Computed values

zincblende GaP (space group No. 216), Zr atom occupying a Ga lattice site, spin magnetic moments of 0 and 1 μB in charge states +1 and 0, respectively by HISS (remark: such values missed their lab check) -> E_em for electron capture at q = +1 (vertical, if radiative) 0.99 eV, vertical defect-to-conduction-band transition energy, initial charge 0 1.23 eV, vertical emission energy for radiative hole capture at charge state 0 1.31 eV, vertical optical transition energy for hole ionization at q = +1 1.55 eV
a regular Si-O bond near the interface of orthorhombic Hf0.5Zr0.5O2(100) on amorphous SiO2, 0.6 Å into the amorphous SiO2 from interface 1, total charge 0, reaction: among the atoms of Si-O + NH3, a step that breaks Hf-O, Hf-O and N-H and forms Hf-O and O-H by r²SCAN+rVV10 (remark: one path at one site in one model; not checked against measurements) -> reaction energy 2.49 eV
a-InZnO (In:Zn = 1:5), O atom (bonded to 4 Zn at 1.95 to 2.05 Å), sample 5, generated by quenching, no defect introduced by r²SCAN (remark: such values missed their lab check; a learned potential made the glass) -> electric quadrupole coupling constant C_Q of the O-17 nucleus -2.00 MHz, asymmetry η_Q of the quadrupole coupling tensor 0.34
amorphous indium gallium zinc oxide with an atomic ratio of In:Ga:Zn = 1:3:6, Zn atom (bonded to 4 O; to 3 O without the defect; 3.88 Å from the defect) at an O vacancy with one H 2.9 Å away (charge -1; as H on metal; the missing O was bonded to 1 Ga and 2 Zn; the metals nearest to the vacant site are Ga at 1.5 Å, Zn at 1.7 Å, Zn at 1.8 Å, Zn at 2.7 Å and Ga at 3.3 Å) by LAK on r²SCAN geometries (remark: such values missed their lab check; a learned potential made the glass; metals trap two of the electrons, and in HSE06 such forms are almost never as stable as charge +1) -> QCC C_Q for Zn-67 27.9 MHz
decomposition CH2C(C)CH* → CH2CC* + CH* on θ-CuAl2(101) with Al/Cu termination by optB88-vdW//rev-vdW-DF2 (remark: the same calculation in rev-vdW-DF2 missed its lab check) -> energy barrier for the surface reaction from the adsorbed initial state 1.49 eV
surface step SiH3N(CH3)2* → N(CH3)2* + SiH3* on CoSi(100), cobalt/silicon-terminated, precovered by 0.6 iPr-dad per nm², 1.56 nm² cell, iPr-dad: 1,4-diisopropyl-1,4-diazabutadiene by harmonic transition-state theory on rev-vdW-DF2 (remark: this method missed its lab check on clean surfaces' barriers; only an estimate, as no saddle converged; may be too fast, as any rise to the separated fragments isn't counted) -> log10 of the probability of reaction per impinging gas molecule at 300 °C, provided the layer does not block it 0.0
AlH(CH3)2(ads) → Al(CH3)2(ads) + H(ads) on Al-terminated Al3Ti(110), N(CH3)2-precovered at 3.6 nm⁻², supercell area of 1.4 nm² by RPBE//rev-vdW-DF2 (remark: the layer rearranges into a higher form than its reference, and a lower one may exist; an adsorbed state may be short-lived; only an estimate, as no saddle converged) -> activation energy of the reverse reaction from the separately adsorbed products 0.10 eV
MoO2Cl2 on the Si-terminated (112) surface of tetragonal MoSi2 bearing 4.0 N(CH3)2 species per nm², supercell area of 1.24 nm² by rev-vdW-DF2 (remark: this method missed its lab check on clean surfaces; the surface itself rearranges; it may split as it lands; an adsorbed state may be short-lived) -> ΔE_ads relative to the clean surface (positive = weaker adsorption) 0.31 eV
clean β-Si3N4(0001) surface, surface N atom (bonded to 2 Si, and to C of the adsorbate; 0.4 Å below the adsorbate-free surface's top heavy atom) beside intact adsorbed CO2, surface coverage 0.67 nm⁻² by PBEsol ΔSCF on r²SCAN+rVV10 geometries (remark: its lab check passed, but had no case like this; the surface is metastable, as it has a lower form) -> binding energy E_b of the nitrogen 1s level with respect to the vacuum level of the surface without adsorbates (calibrated to one measured line) 404.73 eV, ΔE_B(N 1s) relative to the substrate line 1.92 eV
amorphous indium gallium zinc oxide with an atomic ratio of In:Ga:Zn = 3:2:1, In atom (bonded to 6 O; 3.94 Å from the defect) at interstitial H (charge -1; as a hydroxyl; nearest metals Ga at 2.3 Å, Ga at 2.5 Å, In at 2.6 Å, In at 3.1 Å and In at 3.2 Å) by r²SCAN (remark: such values missed their lab check, which had only other elements; a learned potential made the glass; metals trap two of the electrons, and in HSE06 such forms are almost never as stable as charge +1; includes a lasting rearrangement of the glass) -> ¹¹⁵In quadrupole coupling C_Q (eQV_zz/h) -186 MHz, asymmetry η_Q of the quadrupole coupling tensor 0.82
amorphous indium gallium zinc oxide with an atomic ratio of In:Ga:Zn = 5:1:3, O atom (bonded to 2 In and 2 Zn; 2.51 Å from the defect) at an O vacancy with one H 2.4 Å away (charge -1; as H on metal; the missing O was bonded to 2 In, 1 Ga and 1 Zn; the metals nearest to the vacant site are In at 1.5 Å, In at 1.8 Å, Zn at 2.6 Å, Ga at 2.9 Å and Zn at 3.7 Å) by r²SCAN (remark: such values missed their lab check; a learned potential made the glass; it may ionize in a larger cell; metals trap two of the electrons, and in HSE06 such forms are almost never as stable as charge +1) -> electric quadrupole coupling constant C_Q of the O-17 nucleus 1.93 MHz, asymmetry η_Q of the quadrupole coupling tensor 0.30
the gas-phase oxidative addition Cu(hfac) + NH3 → CuH(hfac)(NH2), hfac: hexafluoroacetylacetonate by r²SCAN-D4//ωB97X-D3(BJ) (remark: the same calculation in ωB97M-V missed its lab check on transition metals' reaction enthalpies; a species has a lower, rearranged form; a species is a high-lying triplet, not what would really form) -> enthalpy change from reactants to products at 298 K 139.9 kJ mol⁻¹
fivefold site on the (01-12) surface of CrF3, reaction Cr* + F* + Hhfac(g) → Cr(hfac)* + HF(g) at a top Cr atom (originally bonded to 5 F), 1.27 nm² supercell by ωB97M-V//r²SCAN+rVV10 (remark: not checked against measurements) -> ligand uptake energy (negative = exothermic) -1.57 eV
amorphous indium gallium zinc oxide with an atomic ratio of In:Ga:Zn = 1:2:1, O atom (bonded to 2 In and 2 Zn; 3.79 Å from the defect) at an O vacancy holding one H (charge -1; as H on metal; the missing O was bonded to 1 In, 1 Ga and 1 Zn; nearest metals Ga at 1.8 Å, Zn at 2.1 Å, In at 2.6 Å, Zn at 3.0 Å and Ga at 3.2 Å) by r²SCAN (remark: not checked against measurements; a learned potential made the glass; it may ionize in a larger cell; metals trap two of the electrons, and in HSE06 such forms are almost never as stable as charge +1; without the cell's charged background, about 0.2 eV higher per unit of positive charge; with the core hole its sign may differ) -> initial-state ΔBE(O 1s) vs. the O mean in the defect-free film -0.18 eV, initial-state O 1s core-level binding energy shift relative to the same atom in the defect-free structure -0.06 eV
diamond cubic Si (space group Fd-3m), Au on Si's site next to Se on Si's site, in its lowest form at each charge by DD-r²SCAN (remark: the spin is unsure) -> charge-state transition level (+1/0) referenced to the VBM 0.51 eV, d(E_T − E_V)/dp, +1/0 level -4 meV/GPa, shift per unit pressure of the (+1/0) trap depth measured from the conduction band edge, E_C − E_T -13 meV/GPa
Al (space group No. 225), Ti_Al + O_i defect complex, 4.33 Å pair in a 108-site cell, 1 host atom common to both first shells, O–Al coordination number 4 by RPBE on rescaled r²SCAN geometries (remark: not checked against measurements; the interaction reaches far, so further shells and periodic images may matter) -> binding energy of the complex (positive if association is favoured) 0.082 eV
amorphous In-Zn oxide (In:Zn = 2:1), 17 O atoms (those within 4 Å of the defect) at an O vacancy with one H 2.5 Å away (charge -1; as H on metal; the missing O was bonded to 4 In; the metals nearest to the vacant site are In at 1.6 Å, In at 1.9 Å, In at 2.4 Å, In at 2.6 Å and Zn at 3.6 Å) by r²SCAN (remark: not checked against measurements; a learned potential made the glass; it may ionize in a larger cell; metals trap two of the electrons, and in HSE06 such forms are almost never as stable as charge +1; without the cell's charged background, about 0.2 eV higher per unit of positive charge) -> mean initial-state ΔE_B(O 1s) relative to the same atoms with no defect -0.01 eV
Cl transfer from adsorbed Si2Cl6 to the surface, leaving adsorbed SiCl2SiCl3, on Si-terminated C54-TiSi2(111) already bearing 8.8 CH3 per square nanometer, supercell area of 1.36 nm² by harmonic transition-state theory on optB88-vdW//rev-vdW-DF2 (remark: the same calculation in rev-vdW-DF2 missed its lab check on clean surfaces' barriers; the surface itself rearranges; may include a further rebuilding of the surface; the barrier may be too low, as DFT didn't follow the whole path; may be too fast, as any rise to the separated fragments isn't counted) -> lg(k_fwd/s⁻¹) at 200 °C -2.9, lg(k_fwd/s⁻¹) at 300 °C -0.2, lg(k_fwd/s⁻¹) at 400 °C 1.8, log10 of the probability of reaction per impinging gas molecule at 300 °C, provided the layer does not block it -12.1
Mo2N (space group No. 141), Re atom occupying a Mo lattice site by r²SCAN (remark: not checked against measurements; the host's order may not be its lowest; the perfect host can distort, which makes this less sure; the ideal crystal is unstable in this method; may not be converged with the cell's size) -> Re impurity formation energy, referenced to bulk Re and bulk Mo 0.63 eV
reaction Ru(hfac)2(CO)2(g) + 6 N2O(g) → Ru(s) + 5 CF2O(g) + 7 CO(g) + 6 N2(g) + 2 HF(g), hfac: hexafluoroacetylacetonate by r²SCAN+rVV10//rev-vdW-DF2 (remark: this method missed its lab check, putting depositions too far uphill) -> reaction energy (electronic) -5.91 eV, free energy change of the reaction at 200 °C, 1 bar of each gas -17.12 eV, free energy change of the reaction at 300 °C, 1 bar of each gas -19.24 eV, free energy change of the reaction at 400 °C, 1 bar of each gas -21.35 eV
a-InZnO (In:Zn = 1:2), Zn atom (bonded to 4 O; 3.33 Å from the defect) at interstitial H (charge +1; as a hydroxyl; nearest metals Zn at 2.2 Å, Zn at 2.5 Å, In at 2.6 Å, In at 2.6 Å and In at 2.8 Å) by HSE06 on r²SCAN geometries (remark: such values missed their lab check; a learned potential made the glass) -> QCC C_Q for Zn-67 -8.8 MHz
magnesium- and tungsten-codoped wurtzite GaN, with 12.5% and 4.17% of cation sites occupied, respectively, cell and ions relaxed to zero stress, single Ga40Mg6W2N48 SQS cell by HSE (remark: not checked against measurements) -> kt² 2.3 %
BeCu (space group No. 221) by r²SCAN -> cell length a 2.672 Å [expt.: a = 2.7 Å (γ, CsCl type, equilibrium precipitate in Cu-Be alloy)]
monoclinic HfO2 (space group No. 14), Cu interstitial complexed with a Si atom occupying a Hf lattice site, charge 0, spin 1/2, about C1 symmetry, nucleus: Cu with 5 O at 2.02 to 2.23 Å, 1 Si at 2.16 Å and 2 Hf at 2.71 to 2.81 Å, part of the defect and with the most spin by r²SCAN on HSE06 geometries -> N↑ − N↓ in the atom's Voronoi cell 0.364 electrons